Simulation summary

At the rev-vdW-DF2//r2SCAN+rVV10 level, the reaction In-O-H* + ZrCl4 → In-O-ZrCl3* + HCl (next cycle's ligand exchange; following O-H* + InMe3 → O-InMe2* + CH4 and then O-InMe2* + H2O → O-InMe(OH)* + CH4 and then O-InMe(OH)* + H2O → O-In(OH)2* + CH4; the grafted In is bonded to one O and one OH of the surface) on low-cristobalite SiO2(101) carrying 4.9 single (Q³) SiOH groups per 100 Å² (1.63 nm² surface cell) (remark: r2SCAN+rVV10 missed its lab check on barriers; a lower path may exist; the starting surface has a lower form) shows an energy barrier relative to the adsorbed reactants of 1.11 eV, a relative energy of the TS (separated reactants = 0) of -0.68 eV, a transition-state energy relative to the adsorbed products of 0.01 eV and a largest energy rise from any state to any later state along the reaction coordinate, including product desorption of 1.38 eV.